Calculated properties

With r2SCAN+rVV10, we obtain for an orthorhombic (Pca2_1) Hf0.5Zr0.5O2(001) ferroelectric capacitor with Mo(110) electrodes at zero bias (8 cation planes thick, ordered alloy, bcc Mo strained to fit the film, abrupt single-domain model, polarization counted from cubic fluorite, with 1/2 O added for each outermost cation at its top interface, polarized away from the top interface, planes counted from the interface that the polarization points away from) (remark: not checked against measurements) an out-of-plane polar shift between the cation and anion sublattices at cation layer 7 of 0.29 Å. Calculations on the reaction Ti(N(CH3)2)4* → Ti(CH3NCH2)(N(CH3)2)3* + H* on Al-terminated Al3Ti(110) with RPBE//rev-vdW-DF2 (remark: this method puts whole depositions too far uphill) yield a reaction energy relative to isolated adsorbed species, without coadsorbate interactions of 0.16 eV.